Computed values

With r2SCAN ΔSCF, we obtain for an O atom (of a hydroxyl; neighbours Zn at 2.06 Å (which has 5 O), In at 2.12 Å (6 O); H at 0.971 Å; 0.97 Å from the defect) at interstitial H (charge -1; as a hydroxyl; nearest metals In at 2.4 Å, Zn at 2.5 Å, In at 2.6 Å, Zn at 2.6 Å and Ga at 3.5 Å) in amorphous In-Ga-Zn oxide (In:Ga:Zn = 1:1:4) (remark: a learned potential made the glass; it may ionize in a larger cell; metals trap two of the electrons, and in HSE06 such forms are almost never as stable as charge +1; without the cell's charged background, about 0.2 eV higher per unit of positive charge) an O 1s XPS binding energy shift vs. the mean over O atoms in the defect-free film of 0.25 eV.